Computed values

At the RPBE on rescaled r2SCAN geometries level, B trapped at a vacancy of Si in Ti5Si3 in P63/mcm (remark: not checked against measurements) shows a log₁₀ cv for 50% B trapping at 100 °C (cv in vacancies per host atom) of -22.2, a log₁₀ cv for 50% B trapping at 400 °C (cv in vacancies per host atom) of -12.9 and a log₁₀ cv for 50% B trapping at 800 °C (cv in vacancies per host atom) of -8.6.